Within HISS, substitutional La on the Ba site in tetragonal Ba$_{3}$Pt$_{4}$Sn$_{4}$ [I-42m] (1/9 substitution) is found to have a DOS within ~0.4 eV of E$_{F}$ of 0.506 states/eV per atom.

Within MS1, substitutional La on the Ba site (11-fold site) in triclinic Ba$_{2}$SrIn [P1] (1/16 substitution) is found to have a DOS within ~0.4 eV of E$_{F}$ of 1.241 states/eV per atom.

cubic MgRh$_{2}$Si [Fm-3m] was studied in DFT-HSE06, where its DOS within ~0.4 eV of E$_{F}$ equals 0.218 states/eV per atom.

Within DFT-HSE06, monoclinic Mg$_{5}$HfAu$_{6}$ [C2/m] is found to have a DOS within ~0.4 eV of E$_{F}$ of 0.307 states/eV per atom.

tetragonal Ba$_{2}$Sr$_{4}$MgIn [P4mm] was studied in DFT (LDA), where its DOS within ~0.4 eV of E$_{F}$ equals 1.015 states/eV per atom.

Within r²SCAN+rVV10, substitutional C on the N site (next to 6 In) in cubic YIn$_{3}$N$_{4}$ [Pm-3m] (6.25% C doping) is found to have a DOS within ~0.4 eV of E$_{F}$ of 0.299 states/eV per atom.

Substitutional As on the Ni site in tetragonal ZrNi$_{2}$Si$_{2}$ [I4/mmm] (1/10 substitution) was studied in DFT-r2SCAN, where its DOS within ~0.4 eV of E$_{F}$ equals 0.426 states/eV per atom.

Within HSE12s, hexagonal MgSn$_{5}$ [P-62m] (remark: doubtful) is found to have a DOS within ~0.4 eV of E$_{F}$ of 0.441 states/eV per atom.

tetragonal LaNi$_{4}$Ge$_{2}$ [I4/mcm] was studied in DFT-PBEsol, where its DOS within ~0.4 eV of E$_{F}$ equals 0.696 states/eV per atom.

Within r²SCAN+rVV10, rhombohedral Fe$_{3}$Pt [R-3m] is found to have a DOS within ~0.4 eV of E$_{F}$ of 0.571 states/eV per atom, a spin polarization ratio near the Fermi energy of -50.33 % and a maximum atom-resolved spin moment of 3.016 μ_B. Experiment gives Fe3Pt (Cu3Au type, Pm-3m) an ordered moment of 2.7 μB (for Fe, 4.2 K, atomically ordered).

Within DFT-r2SCAN, trigonal HfV$_{8}$MoW$_{2}$ [P3m1] is found to have a DOS within ~0.4 eV of E$_{F}$ of 0.676 states/eV per atom and an alloy formation enthalpy from the P3m1 parent compounds HfV$_{8}$W$_{3}$ and HfV$_{8}$Mo$_{3}$ of 0.631 meV atom⁻¹.

Within DFT-HSE06, B substituting for Te in NiAs-type ScTe [P63/mmc] (25% B) is found to have a DOS within ~0.4 eV of E$_{F}$ of 0.620 states/eV per atom.